DFT results

Within r²SCAN+rVV10, Rb2U2PuTe6 (C2/m) is found to have a m*_DOS (electrons) of 5.3 m₀, a NC (300 K) of 3.1e+20 per cm³, a separation between the lowest conduction band and the next one of the same spin of 0.19 eV, an effective mass of a hole (m*h) of 3.8 m₀, a density of states effective mass of holes of 7.4 m₀ and an effective density of states for holes at T = 300 K of 5.1e+20 per cm³.